Q: What does LDA give for Ti4Ru5Al (P4/mmm)?
A: The density of electronic states g(E) within roughly 0.4 eV on either side of the Fermi level is 0.312 states/eV per atom.

Task: estimate the PBEsol+D3 result for the neutral V_Sr defect (site 2 of 3) in monoclinic Sn₂Sr₆O (#14) (36-atom supercell, referenced to the pure elements) (remark: doubtful: it includes the strain energy of another functional's geometry).
Answer: E_form 1.43 eV

Q: What does vdW-DF3-opt2 give for tetragonal Zr₄NO(110) surface (#109) (10.7 Å thick)?
A: The vacuum work function is 3.64 eV.

Task: estimate the LDA result for chalcopyrite InAgSe₂(110) surface (8.6 Å thick) (remark: doubtful: it includes the strain energy of another functional's geometry).
Answer: γ_surf 0.43 J/m2

Q: What does WC give for tetragonal ordered Mg₂.₅Zn₀.₅Cu₂(110) surface (#123) (8.8 Å thick)?
A: The density of electronic states g(E) within roughly 0.2 eV on either side of the Fermi level is 0.320 states/eV per atom.

Q: What does PBEsol give for monoclinic C₄N₂H₁₂Cl (#14)?
A: The isotropic shear modulus μ (Hill approximation) is 5.31 GPa, the Young's modulus (Voigt–Reuss–Hill average) is 13.64 GPa, the Poisson's ratio (Hill) is 0.285, the longitudinal wave speed c_L in a polycrystal is 3.725 km s⁻¹, the transverse elastic wave velocity in the polycrystal is 2.044 km s⁻¹ and the Debye temperature from elastic wave velocities is 332.4 K.

Q: What does r2SCAN give for orthorhombic Sc₃Ge₄ (#63)?
A: The unit cell dimension a is 3.837 Å, the cell parameter along the b axis is 10.13 Å and the lattice constant c is 13.65 Å.

Task: estimate the PBEsol result for the Zn_Au defect (10-fold site) in tetragonal Au₅MgAs (#123) (on 1 of 20 sublattice sites).
Answer: density of electronic states g(E) within roughly 0.4 eV on either side of the Fermi level 0.349 states/eV per atom